Computed values

Q: What does r2SCAN give for Y2Al3Ge2 [C2/m]?
A: The Ge 4p electron count per atom (filled states) is 2.9 and the Ge 4p-band center vs. E_F (occupied states) is -3.39 eV.

Task: estimate the r2SCAN+rVV10 result for C30H12F6N2O2S4 [P-1].
Answer: hole effective mass m_h* at 18° from [100] 6.2 m₀, hole mass m_h at 22 degrees from [1−1−1] 35 m₀ and hole mass m_h at 22 degrees from [01−1] 45 m₀

Q: What does r2SCAN shifted to the HSE06 gap give for F6H2NaPu [P2_1/c]?
A: The n (λ = 589 nm, E at 50° to c) is 1.43, the n (E ∥ b, λ = 589 nm) is 1.43 and the refractive index n at 32° from [100] (λ = 589 nm) is 1.48.

Q: What does r2SCAN+rVV10 give for NbS4Ti [C2/m]?
A: The shortest Ti–S distance is 2.43 Å and the shortest Nb–S distance is 2.46 Å.